Q: What does HSE06 with spin-orbit coupling where it matters, at 300 K give for Cu2BeGeS4 (I-4)?
A: The density-of-states mass of the holes in HSE06 is 0.77 mₑ.

Task: estimate the HSE06 with spin-orbit coupling where it matters, at 300 K result for BeMgTe2 (Pna2_1) (carriers: holes).
Answer: density-of-states mass of the holes in HSE06 0.60 mₑ

Q: What does HSE06 with spin-orbit coupling where it matters, at 300 K give for ordered CsRbBa0.5Sr0.5ThO4 (Pma2) (carriers: holes)?
A: The density-of-states mass of the holes in HSE06 is 3.32 mₑ.

Task: estimate the HSE06 with spin-orbit coupling where it matters, at 300 K result for CaMg2Te3 (P6_3/mmc).
Answer: density-of-states mass of the holes in HSE06 0.77 mₑ

Q: What does HSE06 with spin-orbit coupling where it matters, at 300 K give for Be3WN4 (P-43m)?
A: The density-of-states mass of the holes in HSE06 is 1.79 mₑ.

Q: What does HSE06 with spin-orbit coupling where it matters, at 300 K give for Cu2MgSiTe4 (Pc) (carriers: holes)?
A: The density-of-states mass of the holes in HSE06 is 0.44 mₑ.

Task: estimate the HSE06 with spin-orbit coupling where it matters, at 300 K result for InAlS2 (C2/c) (carriers: holes).
Answer: density-of-states mass of the holes in HSE06 1.76 mₑ

Q: What does HSE06 with spin-orbit coupling where it matters, at 300 K give for MgCdS2 (Pna21) (carriers: holes)?
A: The density-of-states mass of the holes in HSE06 is 2.06 mₑ.

Q: What does HSE06 with spin-orbit coupling where it matters, at 300 K give for Be2SeS (I-42d)?
A: The density-of-states mass of the holes in HSE06 is 0.76 mₑ.

Q: What does HSE06 with spin-orbit coupling where it matters, at 300 K give for N2Si2Te (Cmc2_1)?
A: The density-of-states mass of the holes in HSE06 is 0.56 mₑ.

Task: estimate the HSE06 with spin-orbit coupling where it matters, at 300 K result for Al4As5InTeZn (Pmn2_1).
Answer: density-of-states mass of the holes in HSE06 0.54 mₑ

Task: estimate the HSE06 with spin-orbit coupling where it matters, at 300 K result for AgAlMgTe3 (C222_1) (carriers: holes).
Answer: density-of-states mass of the holes in HSE06 0.63 mₑ

Q: What does HSE06 with spin-orbit coupling where it matters, at 300 K give for Be4MgS3Se2 (Cmc2_1) (carriers: holes)?
A: The density-of-states mass of the holes in HSE06 is 1.08 mₑ.

Q: What does HSE06 with spin-orbit coupling where it matters, at 300 K give for Al2Te4Zn (I-42m) (carriers: holes)?
A: The density-of-states mass of the holes in HSE06 is 0.46 mₑ.

Q: What does HSE06 with spin-orbit coupling where it matters, at 300 K give for BaCa2Pb4S7 (C2/m) (carriers: holes)?
A: The density-of-states mass of the holes in HSE06 is 0.55 mₑ.

Q: What does HSE06 with spin-orbit coupling where it matters, at 300 K give for BaCdTe2 (I4/mcm)?
A: The density-of-states mass of the holes in HSE06 is 0.49 mₑ.

Task: estimate the HSE06 with spin-orbit coupling where it matters, at 300 K result for BeCdSn2P4 (I-4).
Answer: density-of-states mass of the holes in HSE06 0.47 mₑ

Q: What does HSE06 with spin-orbit coupling where it matters, at 300 K give for Mg6SbPN2 (Fm-3m)?
A: The density-of-states mass of the holes in HSE06 is 0.72 mₑ.

Task: estimate the HSE06 with spin-orbit coupling where it matters, at 300 K result for Mg2CdZn2S5 (P21).
Answer: density-of-states mass of the holes in HSE06 1.93 mₑ

Task: estimate the HSE06 with spin-orbit coupling where it matters, at 300 K result for CdMg2S3 (Cmc2_1) (carriers: holes).
Answer: density-of-states mass of the holes in HSE06 1.93 mₑ

Task: estimate the HSE06 with spin-orbit coupling where it matters, at 300 K result for AgGaSi3H2Cl3 (C2/m).
Answer: density-of-states mass of the holes in HSE06 1.24 mₑ

Task: estimate the HSE06 with spin-orbit coupling where it matters, at 300 K result for ordered TlIn0.75Al0.25S2 (P6_3/mmc).
Answer: density-of-states mass of the holes in HSE06 1.02 mₑ

Q: What does HSE06 with spin-orbit coupling where it matters, at 300 K give for Ag2Cl8MgSn2 (C2)?
A: The density-of-states mass of the holes in HSE06 is 6.86 mₑ.

Q: What does HSE06 with spin-orbit coupling where it matters, at 300 K give for Cd2PbS3 (Pmn2_1) (carriers: holes)?
A: The density-of-states mass of the holes in HSE06 is 3.76 mₑ.